First-principles data

| compound | space group | case | functional | remark | E_f [eV] |
|---|---|---|---|---|---|
| In2AlAs3 | P3m1 | neutral As vacancy (VAs) (site 1 of 6), vs. pure elements, 48 atoms/cell | PBE | - | 3.2 |
| B20 NiSi | P213 | neutral Ni vacancy, 32-atom cell, Ni-rich | SevenNet-0 (machine-learned potential) | - | 0.8 |
| zinc-blende aluminium phosphide | F-43m | neutral native Al interstitial (Al_i), 32-site supercell, μ_Al at the Al-rich limit | PET-OMat-S+D3(BJ) (machine-learned potential) | - | 3.3 |
| ZrMoSe2Te2 | Pm | neutral Se vacancy (site 2 of 2), 24-atom cell, from the pure elements | LDA | - | 2.8 |
| TaPtSe4 | P-3m1 | neutral Se antisite on the Pt site (SePt), vs. pure elements, 24 atoms/cell | rev-vdW-DF2 | - | 1.4 |
| 4H-copper | P6_3/mmc | neutral vacancy (VCu) (site 1 of 2), vs. pure elements, 36 atoms/cell | SevenNet-l3i5 (machine-learned potential) | - | 1.0 |
| Ba3HfTi2O9 | Pmm2 | neutral Hf-on-Ba antisite (site 2 of 2), 30-atom cell, from the pure elements | r²SCAN | doubtful: it includes the strain energy of another functional's geometry | 2.6 |
| In4Te3 | R-3m | neutral In-on-Te antisite (site 2 of 2), 28-atom cell, Te-rich | PET-MAD-S 1.6 (machine-learned potential) | - | 1.7 |
| WSiC2 | R3m | neutral C vacancy (3-fold site), 28-atom cell, from the pure elements | PBEsol | - | 1.2 |
| InGaPAs | R3m | neutral Ga vacancy (VGa), vs. pure elements, 28 atoms/cell | AM05 | doubtful: it includes the strain energy of another functional's geometry | 3.9 |
| RuNi3Si8 | Cmmm | neutral native Ni interstitial (Ni_i), vs. pure elements, 24 atoms/cell | PBE | - | 0.1 |
| CdHgSTe | P3m1 | neutral Te vacancy (VTe), vs. pure elements, 36 atoms/cell | PBEsol | doubtful | 1.6 |
| HgZnSSe | R3m | neutral Zn vacancy (VZn) (next to 4 S), vs. pure elements, 48 atoms/cell | MACE-MPA-0+D3(BJ) (machine-learned potential) | - | 2.9 |
| MoN (molybdenum mononitride) | P6_3/mmc | neutral N vacancy (VN), 32-site supercell, μ_Mo at the Mo-rich limit | PBE | doubtful: it includes the strain energy of another functional's geometry | 0.4 |
| Mg3S2Se | I-4m2 | neutral Mg interstitial, 30-atom cell, from the pure elements | LDA | doubtful: it includes the strain energy of another functional's geometry | 3.0 |
| layered Li2MnO3 | C2/m | neutral O vacancy (site 2 of 2), 36-atom cell, from the pure elements | r²SCAN | doubtful: it includes the strain energy of another functional's geometry | 3.6 |
| ordered Ge0.25Si0.75 | C2 | neutral F interstitial (F_i), 24-site supercell, μ_Si at the Si-rich limit | LDA | doubtful: it includes the strain energy of another functional's geometry | -2.7 |
| wurtzite tin carbide | - | neutral native Sn interstitial (Sn_i), 36-site supercell, μ_C at the C-rich limit | MACE-MPA-0 (machine-learned potential) | - | 3.7 |
| NbSbO5 | Cc | neutral O vacancy (next to 1 Nb and 2 Sb), 28-atom cell, from the pure elements | SevenNet-l3i5 (machine-learned potential) | - | 2.8 |
| GaAlPN | Pmm2 | neutral Ga-on-Al antisite, 32-atom cell, from the pure elements | PBEsol | - | 1.0 |
| covellite CuS | P63/mmc | neutral Cu vacancy (3-fold site), 36-atom cell, S-rich | PBE | - | 0.3 |
| MgTaNbO6 | P4_2nm | neutral Ta vacancy (VTa), vs. pure elements, 36 atoms/cell | PET-OMat-S (machine-learned potential) | - | 17.0 |
| TaWS4 | Cm | neutral S vacancy (VS) (site 1 of 4), vs. pure elements, 36 atoms/cell | PET-OMAD-S (machine-learned potential) | doubtful: it includes the strain energy of another functional's geometry | 3.5 |
| WCr2P3 | P-6m2 | neutral P vacancy (VP) (next to 6 Cr), vs. pure elements, 24 atoms/cell | PBEsol | - | 3.2 |